gadolinium digermanate in C2/m | PBEsol | Debye temperature (elastic): 365.6 K
Sr₄Ca₄Mg₃Ag in P1 | PET-OMat-S (machine-learned potential) | Debye temperature (elastic): 161.2 K
LaYScAlO₆ in R3 | SevenNet-l3i5+D3(BJ) (machine-learned potential) | Debye temperature (elastic): 506.6 K
V₅Ge in Cmmm | PBEsol | Debye temperature (elastic): 448.8 K
Cs₃Ag₃As₂ in R3̄m | PBEsol | Debye temperature (elastic): 125.9 K
Hf₂GaN in R3m | PBEsol | Debye temperature (elastic): 402.4 K
Ti₃Se in Cmcm | PBEsol | Debye temperature (elastic): 440.0 K
CaLa₂RhS₄O₂ in P1̄ | SevenNet-0 (machine-learned potential) | Debye temperature (elastic): 270.0 K
YPtAg₂ in I4/mmm | PBEsol | Debye temperature (elastic): 235.2 K
Sc8AgGa2 in C2/m | r2SCAN | Debye temperature (elastic): 295.1 K
CaAlSiO4F in C2/c | r2SCAN | Debye temperature (elastic): 735.0 K
Y7Ir2Te2 in Imm2 | MACE-MPA-0 (machine-learned potential) | Debye temperature (elastic): 234.0 K